First-principles data

Al5P2As3 (I-4m2), at 1.5 GPa | PBEsol | mean atomic volume 21.5 Å³ per atom
InAgAu (P4/nmm) | HSE06 (remark: doubtful: it includes the strain energy of another functional's geometry) | formation energy from the elements -0.12 eV/atom
Ca2AlAsO6 (Fm-3m) | MACE-MPA-0 (machine-learned potential) | isotropic aggregate VP 8.551 km s⁻¹ | polycrystalline shear wave velocity 5.210 km s⁻¹ | θD from elastic constants 782.9 K
Cu2AuZn5 (I4/mmm) | HSE06 | computed bandgap energy 0.00 eV